DFT results

Calculations on RbLaO2 [R-3m, no. 166] with r2SCAN meta-GGA yield a valence-band separation Ev1 − Ev2 of 0.00 eV.
With r2SCAN+rVV10, we obtain for DyH2Br [R-3m] a valence-band separation Ev1 − Ev2 of 1.67 eV.
With r2SCAN meta-GGA, we obtain for LaCeTaN4 [Cmcm, no. 63] a valence-band separation Ev1 − Ev2 of 0.02 eV.
Calculations on Na4BeH6 [Cc] with r2SCAN meta-GGA yield a valence-band separation Ev1 − Ev2 of 0.05 eV.
With r2SCAN meta-GGA, we obtain for AcIn(PO4)2 [P-3, no. 147] a valence-band separation Ev1 − Ev2 of 0.00 eV.
With r2SCAN+rVV10, we obtain for NdTeO3Br [P4/nmm, no. 129] a valence-band separation Ev1 − Ev2 of 0.00 eV.
Calculations on PbCdIn2Br6 [P4mm, no. 99] with r2SCAN+rVV10 yield a valence-band separation Ev1 − Ev2 of 0.34 eV.
Calculations on C19H20INO3 [P1, no. 1] with r2SCAN+rVV10 yield a valence-band separation Ev1 − Ev2 of 0.59 eV.